Task: estimate the DFT (PBEsol) result for Rb₃CoH₆ (space group Fm3̄m).
Answer: ν_VRH 0.245, aggregate compressional wave velocity VP 3.608 km/s, transverse wave speed cT in a polycrystalline solid 2.096 km/s and elastic Debye temperature θD 281.3 K

Q: What does r2SCAN meta-GGA give for RuCu₆Ni₂ (space group Immm)?
A: The ν_VRH is 0.349, the aggregate compressional wave velocity VP is 5.258 km/s, the transverse wave speed cT in a polycrystalline solid is 2.529 km/s and the elastic Debye temperature θD is 374.1 K.

Q: What does DFT (PBEsol) give for Ra2Sn (space group Fm-3m)?
A: The ν_VRH is 0.275, the aggregate compressional wave velocity VP is 2.231 km/s, the transverse wave speed cT in a polycrystalline solid is 1.243 km/s and the elastic Debye temperature θD is 111.3 K.

Q: What does r2SCAN meta-GGA give for Sc₂FeRuCo₄C₂ (space group I4/mmm)?
A: The ν_VRH is 0.309, the aggregate compressional wave velocity VP is 6.612 km/s, the transverse wave speed cT in a polycrystalline solid is 3.475 km/s and the elastic Debye temperature θD is 511.1 K.

Q: What does DFT (PBEsol) give for TaRhNi4 (space group F-43m)?
A: The ν_VRH is 0.294, the aggregate compressional wave velocity VP is 5.946 km/s, the transverse wave speed cT in a polycrystalline solid is 3.210 km/s and the elastic Debye temperature θD is 468.5 K.

Q: What does DFT (PBEsol) give for Hf2Pt (space group Fd-3m)?
A: The ν_VRH is 0.344.

Task: estimate the r2SCAN meta-GGA result for La₂CoRh₃Pt₆ (space group C2/m) (remark: not the ground state).
Answer: ν_VRH 0.336, aggregate compressional wave velocity VP 4.338 km/s, transverse wave speed cT in a polycrystalline solid 2.156 km/s and elastic Debye temperature θD 275.1 K

Q: What does DFT (PBEsol) give for pyrochlore Sc2Si2O7 (space group Fd-3m)?
A: The ν_VRH is 0.242, the aggregate compressional wave velocity VP is 10.48 km/s, the transverse wave speed cT in a polycrystalline solid is 6.117 km/s and the elastic Debye temperature θD is 966.9 K.

Task: estimate the PET-OMAD-S (machine-learned potential) result for Hf₃Ag (space group Pm3̄n).
Answer: ν_VRH 0.329, aggregate compressional wave velocity VP 3.569 km/s, transverse wave speed cT in a polycrystalline solid 1.802 km/s and elastic Debye temperature θD 221.4 K

Task: estimate the DFT (PBEsol) result for HfFeIrGa (space group F4̄3m).
Answer: ν_VRH 0.301, aggregate compressional wave velocity VP 4.972 km/s, transverse wave speed cT in a polycrystalline solid 2.655 km/s, elastic Debye temperature θD 363.6 K and average electron speed at the Fermi level 2.581 10⁵ m/s

Task: estimate the r2SCAN meta-GGA result for Sr₃AlO (space group Pm3̄m).
Answer: ν_VRH 0.282, aggregate compressional wave velocity VP 4.441 km/s, transverse wave speed cT in a polycrystalline solid 2.449 km/s and elastic Debye temperature θD 268.9 K

Q: What does SevenNet-l3i5 (machine-learned potential) give for Zn₆SnO₈ (space group Fm3̄m)?
A: The ν_VRH is 0.342, the aggregate compressional wave velocity VP is 5.681 km/s, the transverse wave speed cT in a polycrystalline solid is 2.783 km/s and the elastic Debye temperature θD is 416.1 K.

Q: What does DFT (PBEsol) give for PdTl₂Br₆ (space group Fm3̄m)?
A: The ν_VRH is 0.329, the aggregate compressional wave velocity VP is 2.255 km/s, the transverse wave speed cT in a polycrystalline solid is 1.138 km/s and the elastic Debye temperature θD is 124.2 K.

Task: estimate the r2SCAN meta-GGA result for Co2Cu2Ni (space group C2/m).
Answer: ν_VRH 0.345, aggregate compressional wave velocity VP 5.465 km/s, transverse wave speed cT in a polycrystalline solid 2.660 km/s and elastic Debye temperature θD 399.8 K

Task: estimate the DFT-LDA result for perovskite CsCaH₃ (space group Pm3̄m).
Answer: ν_VRH 0.186, aggregate compressional wave velocity VP 4.236 km/s, transverse wave speed cT in a polycrystalline solid 2.630 km/s and elastic Debye temperature θD 329.9 K

Q: What does MACE-MPA-0 (machine-learned potential) give for BaGa₂O₄ (space group Fd3̄m)?
A: The ν_VRH is 0.403.

Task: estimate the HSE06 hybrid DFT result for IrIn₂ (space group Fm3̄m).
Answer: ν_VRH 0.356, aggregate compressional wave velocity VP 3.939 km/s, transverse wave speed cT in a polycrystalline solid 1.864 km/s and elastic Debye temperature θD 225.2 K

Q: What does r2SCAN meta-GGA give for MgTe (space group Fm3̄m)?
A: The ν_VRH is 0.223, the aggregate compressional wave velocity VP is 4.462 km/s, the transverse wave speed cT in a polycrystalline solid is 2.663 km/s and the elastic Debye temperature θD is 295.1 K.

Task: estimate the r2SCAN meta-GGA result for Ca₆HfSe₈ (space group Fm3̄m).
Answer: ν_VRH 0.224, aggregate compressional wave velocity VP 4.550 km/s, transverse wave speed cT in a polycrystalline solid 2.715 km/s and elastic Debye temperature θD 297.3 K

Q: What does MACE-MPA-0 (machine-learned potential) give for Sr₂ZrTaO₆ (space group Fm3̄m)?
A: The ν_VRH is 0.306, the aggregate compressional wave velocity VP is 6.286 km/s, the transverse wave speed cT in a polycrystalline solid is 3.326 km/s and the elastic Debye temperature θD is 459.2 K.

Q: What does DFT (PBEsol) give for CaPtP (space group P2₁3)?
A: The ν_VRH is 0.352, the aggregate compressional wave velocity VP is 4.393 km/s, the transverse wave speed cT in a polycrystalline solid is 2.100 km/s and the elastic Debye temperature θD is 260.2 K.

Q: What does r2SCAN meta-GGA give for Fe₆Ni₈AlGa (space group Cmmm)?
A: The ν_VRH is 0.309, the aggregate compressional wave velocity VP is 5.984 km/s, the transverse wave speed cT in a polycrystalline solid is 3.146 km/s and the elastic Debye temperature θD is 465.3 K.

Task: estimate the DFT (PBEsol) result for Pt2Fe3Si2 (space group C2/m).
Answer: ν_VRH 0.352, aggregate compressional wave velocity VP 5.042 km/s, transverse wave speed cT in a polycrystalline solid 2.410 km/s and elastic Debye temperature θD 348.2 K

Task: estimate the HSE12s result for SrPd4Ag (space group F-43m).
Answer: ν_VRH 0.369

Task: estimate the HISS result for TaNbW2 (space group F-43m).
Answer: ν_VRH 0.396

Task: estimate the PET-OMat-S (machine-learned potential) result for Ta₂VFe (space group Pm3̄m).
Answer: ν_VRH 0.344, aggregate compressional wave velocity VP 4.731 km/s, transverse wave speed cT in a polycrystalline solid 2.307 km/s and elastic Debye temperature θD 312.9 K

Task: estimate the DFT (PBEsol) result for V₃Se (space group Pm3̄n).
Answer: ν_VRH 0.261, aggregate compressional wave velocity VP 6.869 km/s, transverse wave speed cT in a polycrystalline solid 3.908 km/s and elastic Debye temperature θD 554.0 K

Task: estimate the DFT (PBEsol) result for Ra₂TlTaO₆ (space group Fm3̄m).
Answer: ν_VRH 0.300, aggregate compressional wave velocity VP 4.685 km/s, transverse wave speed cT in a polycrystalline solid 2.503 km/s and elastic Debye temperature θD 335.9 K

Q: What does DFT-LDA give for NaHgPbSb (space group F-43m)?
A: The ν_VRH is 0.397.

Q: What does r2SCAN meta-GGA give for Y₂Ir₆B (space group Fm3̄m)?
A: The ν_VRH is 0.279, the aggregate compressional wave velocity VP is 5.003 km/s, the transverse wave speed cT in a polycrystalline solid is 2.771 km/s and the elastic Debye temperature θD is 369.9 K.